DFT results

| Formula | System | Method | Remark | ¹⁷O NMR quadrupolar coupling parameter C_Q [MHz] | EFG asymmetry parameter η |
|---|---|---|---|---|---|
| amorphous Ga-Zn oxide (Ga:Zn = 5:1) | O atom (neighbours Ga at 1.90 Å (which has 5 O), Ga at 1.95 Å (6 O), Zn at 1.97 Å (4 O); 2.69 Å from the defect) at interstitial H (charge -1; as H on metal; nearest metals Ga at 1.5 Å, Zn at 2.0 Å, Ga at 3.0 Å, Ga at 3.3 Å and Ga at 3.3 Å) | LAK on r2SCAN geometries | such values missed their lab check; a learned potential made the glass; usually not the lowest form at this charge; includes a lasting rearrangement of the glass | 5.71 | 0.30 |